r2SCAN meta-GGA run on ordered Cd0.6Zn0.4Te(100) surface (space group #119), 8.9 Å thick finished: electron affinity = 3.54 eV
PET-MAD-S 1.6 (machine-learned potential) run on GaRhLa(10-10) surface (space group #189), 6.1 Å thick finished: surface energy = 1.12 J/m²
SOGGA run on Ca2GeSiN4 (space group I-4), Bi substituting for Si, 1 in 4 (remark: doubtful: it includes the strain energy of another functional's geometry) finished: substitution energy = 6.60 eV
PET-MAD-S 1.6 (machine-learned potential) run on ZnLi5Cu8 (space group #12) finished: energy of formation = -0.04 eV per atom